Calculated properties

Task: estimate the PBE0-D3(BJ)/SMD//B3LYP-D4 result for the aqueous cleavage of the Sb-O bond of Sb(OH)2-OSb(OH)2 (a cluster model of the native oxide of a III-V compound of Sb) by HCl (associative reaction path, 1 M etchant as a preformed complex, 3 added explicit waters) (remark: this method missed its lab check; in ωB97M-V/SMD it lies below a neighboring minimum, so is no barrier from that side).
Answer: G(TS1) − G(separated reactants) for Sb–Cl bond formation with H transfer at 25 °C 0.2 kJ mol⁻¹

Q: What does PBE0-D3(BJ)/SMD//B3LYP-D4 give for the aqueous cleavage of the Si-Ge bond of SiH2(GeH3)-GeH3 (a cluster model of SiGe) by NH3 (3 further explicit waters, etchant at 1 mol/L, direct path with no adduct) (remark: this method missed its lab check; no saddle was found, so a constrained structure stands in for it)?
A: The free energy of activation for step 1 (Si-Ge bond rupture with Si-N bond formation) relative to the separate reactants at 25 °C is 122.3 kJ mol⁻¹.

Q: What does PBE0-D3(BJ)/SMD//B3LYP-D4 give for the aqueous reaction SiF3-N(SiH3)2 + F⁻ + NH4⁺ (Si–N cleavage, silicon nitride cluster model) (associative reaction path, 1 M etchant as a preformed complex, 3 added explicit waters) (remark: this method missed its lab check; no saddle was found, so a constrained structure stands in for it; in ωB97M-V/SMD it lies below a neighboring minimum, so is no barrier from that side)?
A: The free energy of the Si–F bond-forming transition state TS1 relative to the isolated reactants at 25 °C is 28.9 kJ mol⁻¹.

Q: What does ωB97M-V/SMD//B3LYP-D4 give for Si-N bond breaking in silicon oxynitride (modeled by the cluster Si(OSiH3)(NH2)2-NHSiH3) by H2O with assistance from H3PO4 in aqueous solution (explicit solvation by 3 further H2O, 1 mol dm⁻³ etchant, by an associative mechanism) (remark: this method missed its lab check; no saddle was found, so a constrained structure stands in for it)?
A: The free energy of the Si–O bond-forming transition state TS1 relative to the isolated reactants at 25 °C is 27.6 kJ mol⁻¹.

Task: estimate the DLPNO-CCSD(T)/CBS//B3LYP-D4 plus ωB97M-V/SMD solvation result for the aqueous cleavage of the Ge-O bond of GeH2(SiH3)-OH (a cluster model of SiGe) by HF2⁻ (3 further explicit waters, etchant at 1 mol/L, associative path) (remark: this method missed its lab check; no saddle was found, so a constrained structure stands in for it).
Answer: free energy of the Ge–F bond-forming transition state TS1 relative to the isolated reactants at 25 °C 47.2 kJ mol⁻¹ and ΔG‡ for Ge-O bond cleavage via TS3 measured from the separated reactants at 25 °C 29.4 kJ mol⁻¹

Q: What does PBE0-D3(BJ)/SMD//B3LYP-D4 give for the cleavage of the Ge–Ge bond in the Ge cluster model GeH2(GeH3)-GeH3 by aqueous NH2O⁻ (3 extra explicit H2O, [etchant] = 1 M, direct route, no adduct) (remark: this method missed its lab check; no saddle was found, so a constrained structure stands in for it)?
A: The Gibbs free energy change from the isolated reactants to the first transition state, where the germanium–oxygen bond forms and the germanium–germanium bond breaks, at 25 °C is 88.7 kJ mol⁻¹.

Task: estimate the LC-ωPBE-D3(BJ)/SMD//B3LYP-D4 result for the aqueous cleavage of the Si-O bond of SiH(SiH3)2-OH (a cluster model of silicon) by HF (3 further explicit waters, etchant at 1 mol/L, associative path) (remark: this method missed its lab check; in ωB97M-V/SMD it lies below a neighboring minimum, so is no barrier from that side).
Answer: G(TS1) − ΣG(isolated reactants) at 25 °C (Si–F bond formation and 2 H transfers) 55.5 kJ mol⁻¹ and ΔG(separated reactants → TS2) for Si–O bond cleavage with 2 transfers of H at 25 °C 59.1 kJ mol⁻¹

Q: What does ωB97M-V/SMD//B3LYP-D4 give for Si–Ge bond cleavage in Si(GeH3)F2-GeH3 (a cluster model of SiGe) by F⁻ in aqueous solution (explicit solvation by 3 further H2O, 1 mol dm⁻³ etchant, by an associative mechanism) (remark: this method missed its lab check; no saddle was found, so a constrained structure stands in for it)?
A: The free energy of the Si–F bond-forming transition state TS1 relative to the isolated reactants at 25 °C is 31.5 kJ mol⁻¹.